TiNb2Ru4Al (R-3m), neutral C interstitial, 32-atom cell | MS0 | mean density of states in a window of roughly ±0.4 eV centred on E<sub>F</sub> 0.332 states/eV per atom
Sr<sub>2</sub>ZrSnO<sub>6</sub> (#12), neutral Zr on the Sr site (Zr<sub>Sr</sub>), 30-atom simulation cell, with respect to the elemental phases | HSE06 hybrid DFT (remark: doubtful: it includes the strain energy of another functional's geometry) | defect formation energy 2.05 eV
BaGeAs<sub>2</sub> (#122) | r2SCAN meta-GGA | bulk modulus B 44 GPa
La<sub>2</sub>Pt<sub>3</sub>SnSi<sub>4</sub> (#21), Ga dopant on a Si site (Ga<sub>Si</sub>) (site 2 of 3), 1-in-12 replacement | DFT (PBEsol) | mean density of states in a window of roughly ±0.4 eV centred on E<sub>F</sub> 0.325 states/eV per atom